First-principles data

crystal & symmetry & system & functional & remark & CBM effective mass [mₑ] \\
\hline
Ti3Pd4Sb4 & I-42m & - & GGA-PBEsol & - & 0.81 \\
Ca4Al3GaAs4O4 & Cm, #8 & - & HSE06 & - & 0.30 \\
MgZn2Cd2HgTe6 & Cm, #8 & - & r²SCAN & - & 0.10 \\
YWN3 & C2/m & - & r²SCAN & - & 0.47 \\
Hf4S7Se & Cm, #8 & ultrathin sheet, 1-layer & r2SCAN+D3(BJ) & doubtful & 0.46 \\
BiAlTe3 & P21/m, #11 & - & HSE06 & - & 0.24 \\
Ti3FeRu5Si3 & Imm2 & - & HISS+SOC & doubtful & 0.41 \\
GaAl3As2Sb2 & Pm, #6 & - & GGA-PBEsol & - & 0.16 \\
W2S3Te & P2/m, #10 & ultrathin sheet, number of layers: 2 & rev-vdW-DF2 & - & 0.58 \\
Cs4BeAs2 & R-3m & - & vdW-DF3-opt1 & - & 0.29 \\
HfTeSe4 & P2/m, #10 & ultrathin sheet, number of layers: 3 & LDA & - & 0.15 \\
CaAl2Se2Te2 & Cccm & - & r²SCAN & - & 0.44 \\
Sr3SeTe2 & P-3m1 & - & GGA-PBEsol & doubtful: it relaxed to a cell whose proportions differ from the given one's by over 8% & 0.35 \\
Pb3Hg3SeTeS4 & Cm, #8 & - & r²SCAN & - & 0.23 \\
Ba2AlGa3Se8 & Pm, #6 & - & AM05 & - & 0.42 \\
HRhS2 & Pmn21, #31 & ultrathin sheet, 1-layer & rVV10 & doubtful & 0.17 \\
Cs2TlVSe4 & I-42m, #121 & - & r2SCAN+SOC & - & 1.44 \\
Zr6TeSSe10 & P1 & - & r2SCAN+rVV10 & - & 0.50 \\
AlIn3Se10 & P1, #1 & - & r2SCAN+D3(BJ) & - & 0.37 \\
TiSnS3Se & Pm, #6 & - & LDA & doubtful: the gap is so narrow that the bands may be inverted & 0.89 \\
LiVSe2 & R3m, #160 & - & r2SCAN+rVV10 & - & 1.05 \\
Fr2ScAgCl6 & Fm-3m, #225 & - & HSE06 & - & 0.58 \\
Y3GaS6 & Cmc21, #36 & - & r²SCAN & doubtful & 0.67 \\
MgCd3SeTe3 & P3m1, #156 & - & LDA & - & 0.07 \\